Computed values

Cu2CoTeO6 (I212121, #24), (100) facet / r²SCAN+U / E_surf 1.4 J m⁻²
Hf3SiO8 (I-42m, #121), (103) facet / r²SCAN / E_surf 1.6 J m⁻²
BaPdGe3 (I4mm), (112) surface / r²SCAN / E_surf 0.7 J m⁻²
Cu2GaAlS4 (I-4, #82), (102) facet / r²SCAN / E_surf 0.7 J m⁻²
sulvanite Cu3NbS4 (P-43m), (311) surface / r²SCAN (remark: may be polar) / E_surf 0.7 J m⁻²
TaVCo (Amm2, #38), (211) facet / r²SCAN / E_surf 3.1 J m⁻²
Au3F8 (P21/c, #14), (100) facet / r²SCAN+D4 / E_surf 0.2 J m⁻²
Mg4NiRh (P6222), (10-13) surface, no spin / r²SCAN+rVV10 / E_surf 1.4 J m⁻²
calcium ferrite-type CaAl2O4, (110) facet / r²SCAN / E_surf 1.7 J m⁻²
Ge5Te6 (C2/m, #12), (010) facet / r²SCAN / E_surf 0.1 J m⁻²
SrLaAgS3 (C2/m), (100) surface / r²SCAN / E_surf 0.4 J m⁻²
Gd8Al7MoO24 (P-1, #2), (010) facet / r²SCAN (remark: may be polar) / E_surf 1.7 J m⁻²
Cd2Si2SbP3 (C2, #5), (11-1) facet / r²SCAN+rVV10 / E_surf 0.8 J m⁻²
BaZn2O3 (Immm, #71), (011) facet / r²SCAN (remark: may be polar) / E_surf 2.0 J m⁻²
BaCd2O3 (Pmmn, #59), (100) facet / r²SCAN / E_surf 0.7 J m⁻²
WMnB2 (Amm2, #38), (015) facet / r²SCAN / E_surf 3.3 J m⁻²